Computed values

formula; case; method; remark; ΔBE(Hf 4f7/2) vs. the substrate peak [eV]; initial-state term of ΔE_B(Hf 4f7/2) relative to the substrate line [eV]; relaxation contribution to the Hf 4f7/2 chemical shift with respect to the substrate peak [eV]
hydroxylated (-111) face of monoclinic-phase HfO2 bearing 2.3 terminal and 2.3 bridging OH groups per square nanometer; "surface Hf atom (bonded to 6 O, and to Si of the adsorbate; 1.5 Å below the adsorbate-free surface's top heavy atom) beside intact adsorbed SiH2, 0.76 nm⁻² coverage"; r²SCAN ΔSCF on r²SCAN+rVV10 geometries; "its lab check passed, but had no case like this; less sure for a transition metal in a compound"; -0.40; -0.33; -0.07